Formula  Space group  Case  Method  Remark  Result
2H-MoSe2  P63/mmc  H on Se's site  DD-RSH-CAM  this charge state isn't settled  nearest-neighbour H–Mo distance, charge state +1 2.07 Å; Δr(H) from the lattice site, q = +1 0.68 Å; nearest-neighbour H–Mo distance, charge state 0 2.03 Å; Δr(H) from the lattice site, q = 0 0.75 Å; nearest-neighbour H–Mo distance, charge state -1 2.00 Å; Δr(H) from the lattice site, q = -1 0.80 Å
β-MoSi2  P6222  H on Si's site  HSE06  this charge state isn't settled  nearest-neighbour H–Mo distance, charge state -3 1.88 Å; Δr(H) from the lattice site, q = -3 1.11 Å